tetragonal Bi2MgPb (P4/mmm) was studied in DFT-LDA, where its electronic density of states near the Fermi level (within about 0.2 eV) equals 0.485 states/eV per atom and its average Fermi velocity equals 9.794 10⁵ m/s.